Simulation summary

* monoclinic Zn₈CdMgSe₁₀ [Pm, monoclinic]: LDA (remark: doubtful: it includes the strain energy of another functional's geometry) mixing enthalpy with respect to Cm CdZn₄Se₅ and Cm MgZn₄Se₅ -0.557 meV per atom
* LaNi2SnSi [I4mm], Ga substituting for Si, 1 in 5: PBE average DOS within approximately ±0.4 eV of the Fermi level 0.737 states/eV per atom
* hexagonal RuMo [P6̄m2, hexagonal], Mo_Ru⁰, 36-atom cell: PBE average nearest-neighbor outward relaxation at the defect site 0.021 Å, largest atomic shift in the host crystal 0.028 Å
* rhombohedral HgCdSSe(112̄0) [R3m, rhombohedral], 8.5 Å film: HSEsol ionization potential 6.2 eV
* Ru₄Nb₃Ta, film with its surfaces parallel to the (010) planes, about 12 Å thick (on the ordered crystal's own axes), with W for the outermost Nb: WC average DOS within approximately ±0.2 eV of the Fermi level 0.816 states/eV per atom
* trigonal ZrNb₂C₃ [P3̄m1, trigonal]: PBE unit-cell parameter a 3.223 Å, c 7.883 Å
* cubic Ge₃N₄ [I4̄3d, cubic], V_N⁰, 28-atom cell: rev-vdW-DF2 (remark: doubtful) total spin moment ms of the cell 0.118 μ_B, maximum site-projected spin moment 0.009 μ_B
* L12 Fe₃Al(1 1 1), 6.2 Å film: LDA calculated energy band gap 0.0 eV; vs experiment: bulk Fe3Al (Fm-3m): band gap = 0 eV (metallic, no gap)
* orthorhombic Al₂InN₃ [Cmc2₁, orthorhombic], V_N⁰ (next to 3 Al and 1 In), 24-atom cell, from the pure elements: PBE+D4 (remark: doubtful: it includes the strain energy of another functional's geometry) E_form 4.7 eV
* zinc-blende SiGe: PBE V/N 22 Å³/atom
* monoclinic Bi₂Sb₄Te₉ [C2/m, monoclinic], free-standing 2D crystal, 2 layers: PET-OMat-S+D3(BJ) (machine-learned potential) cleavage energy Ecl 0.4 J/m2
* CuAlI4 [C2/m]: PET-OMAD-S+D3(BJ) (machine-learned potential) wavenumber of the lowest-lying optical phonon at the Brillouin zone centre (negative if imaginary) 52.22 cm-1
* In3PAs2 [P3m1], neutral P-on-In antisite (next to 4 As), 24-atom cell: PBE average nearest-neighbor outward relaxation at the defect site -0.159 Å, largest atomic shift in the host crystal 0.225 Å
* GeSb2S2Te2, neutral S-on-Te antisite (next to 3 Sb) in a sheet, 28-atom cell, from the pure elements: PBE E_form -0.2 eV
* tetragonal Cd₂SSe [P4̄m2, tetragonal], V_S⁰, under +3% of biaxial strain in the (001) plane, 32-atom cell, from the pure elements: PBE (remark: doubtful: it includes the strain energy of another functional's geometry) E_form 2.3 eV
* monoclinic ZnSiPAs(0 1 0) [Cc, monoclinic], 3.9 Å film: r2SCAN ionization potential 5.8 eV